Calculated properties

When CaIr2B2 in Fddd is calculated with r²SCAN+SOC (remark: The undoped crystal's own electrons and holes change the coefficient by 10 μV/K or more up to 10²¹ per cm³ at 300 K, up to 10²¹ at 600 K and up to 10²¹ at 900 K, and the second set's often at heavier doping and lower temperature too. Those values hang on the overlap, and on giving electrons and holes the same relaxation time. r2SCAN can close a real gap. HSE06 gives these bands no gap), the σ_c/τ (undoped, 300 K) is 73 ×10¹⁸ per Ω m s, the σ_c/τ (undoped, 600 K) is 77 ×10¹⁸ per Ω m s and the σ_c/τ (undoped, 900 K) is 84 ×10¹⁸ per Ω m s. We ran HSE06+SOC on ScGeSe3 in Cmc21 and found that its ratio of electrical conductivity to relaxation time at 300 K without doping is 130 ×10¹⁸ per Ω m s, its ratio of electrical conductivity to relaxation time at 600 K without doping is 130 ×10¹⁸ per Ω m s and its ratio of electrical conductivity to relaxation time at 900 K without doping is 130 ×10¹⁸ per Ω m s. We ran r²SCAN+SOC on Ag5(PO4)Se in P4/nmm (remark: The undoped crystal's own electrons and holes change the coefficient by 10 μV/K or more up to 10¹⁸ per cm³ at 600 K and up to 10¹⁹ at 900 K, and the second set's often at heavier doping and lower temperature too. Those values hang on the gap, and on giving electrons and holes the same relaxation time. r2SCAN usually makes a gap too narrow. HSE06 gives these bands a gap of 1.34 eV) and found that its intrinsic σ/τ along the a axis at 600 K is 0.018 ×10¹⁸ per Ω m s, its intrinsic σ/τ along the a axis at 900 K is 0.23 ×10¹⁸ per Ω m s, its σ_c/τ (undoped, 600 K) is 0.012 ×10¹⁸ per Ω m s and its σ_c/τ (undoped, 900 K) is 0.16 ×10¹⁸ per Ω m s. When Sb2SeS2 in Pnma is calculated with HSE06+SOC, the ratio of electrical conductivity to relaxation time at 600 K without doping is 0.0073 ×10¹⁸ per Ω m s and the ratio of electrical conductivity to relaxation time at 900 K without doping is 0.16 ×10¹⁸ per Ω m s.